First-principles data

r2SCAN+rVV10 run on hydroxylated α-cristobalite SiO2(101) with 4.9 single silanols per nm², reaction O-SiMe3* + SiH2Cl2 → O-SiH2Cl* + SiMe3Cl (inhibitor's displacement; following O-H* + SiMe3(NMe2) → O-SiMe3* + HNMe2; the grafted Si is bonded to one O of the surface), 1.63 nm² surface cell finished: R(Si-O) in the transition-state geometry, new bond = 1.76 Å, R(Si-Cl) in the transition-state geometry, new bond = 2.57 Å, transition-state interatomic distance of the Si–O bond broken in the reaction = 2.46 Å, transition-state interatomic distance of the Si–Cl bond broken in the reaction = 2.15 Å, lower bound on the size of the imaginary frequency along the reaction coordinate at the TS = 153 1/cm
r2SCAN+rVV10 run on Si(110) with one H on each top Si atom, etch step (*Si)(*SiH)SiF2 + H2O(g) → (*Si)SiF2(OH) + *SiH2 (H2O breaking the Si-Si chain bond; once the site has reacted with 1 HF), 1.25 nm² surface cell finished: interatomic Si-O distance in the activated complex (bond made by the reaction) = 1.83 Å, interatomic Si-H distance in the activated complex (bond made by the reaction) = 1.81 Å, oxygen-hydrogen distance in the transition-state geometry, for the bond that breaks = 1.22 Å, Si–Si distance at the saddle point, bond broken by the reaction = 2.84 Å, lower bound on the barrier's imaginary frequency along the reaction coordinate at the transition state = 1074 1/cm